{"compound": "MnTlRbSe2", "space_group": "C2/m", "method": "r2SCAN+rVV10", "energy above hull (E_hull) [meV/atom]": 40, "atomization energy per atom [eV/atom]": 3.36, "volumetric mass density [g/cm³]": 5.34, "ΔHf (incl. SOC) [eV/atom]": -0.931}